Calculated properties

We ran r2SCAN meta-GGA on Ni₆Zn₂N [P4/mmm] and found that its volume per atom is 11 Å³/atom.
We ran r2SCAN meta-GGA on KNOF₂ [Pnma] and found that its volume per atom is 16 Å³/atom.